Simulation summary

Compound, Symmetry, Theory, Remark, Highest-frequency Γ mode without LO–TO splitting [cm-1]
ordered MgP0.5Sb1.5, Cmc21, N12, without LO-TO splitting, 332